DFT results

r2SCAN+SOC predicts that a rhombohedral Ga₂InRhSc₄(101̄0) slab (R3̄m, #166) (d_slab = 6.8 Å) (remark: doubtful: it includes the strain energy of another functional's geometry) has a surface energy of 1.32 J/m2.

r2SCAN+SOC gives a tetragonal Al₂AuBaGe(100) slab (I4mm, #107) (d_slab = 13.3 Å) a surface energy of 0.87 J/m2.

MACE-MPA-0 (machine-learned potential) gives a rhombohedral Pd₂Cr₂C(101̄1) slab (R3̄m, #166) (d_slab = 9.6 Å) a surface energy of 1.82 J/m2.

SevenNet-0 (machine-learned potential) predicts that a monoclinic Y₂SrF₈(001) slab (C2, #5) (d_slab = 10.3 Å) has a surface energy of 0.43 J/m2.

PBEsol gives a tetragonal Al₄Fe₅Si(101) slab (P4/mmm, #123) (d_slab = 11.0 Å) a surface energy of 2.69 J/m2.

mBEEF predicts that a tetragonal NbK₂FrO₄(100) slab (I4̄2m, #121) (d_slab = 16.2 Å) (remark: doubtful: it includes the strain energy of another functional's geometry) has a surface energy of 0.38 J/m2.

MACE-MPA-0 (machine-learned potential) gives a tetragonal In₄Ti₅(110) slab (I4/mmm, #139) (d_slab = 14.3 Å) a surface energy of 1.28 J/m2.

PBEsol predicts that a tetragonal In₄AuRh(101) slab (P4/mmm, #123) (d_slab = 3.7 Å) has a surface energy of 0.78 J/m2.